Calculated properties

Crystal  Symmetry  Functional  Volume per atom [Å³ per atom]
Si$_{3}$Sb$_{4}$  P31c  GGA-PBEsol  28.6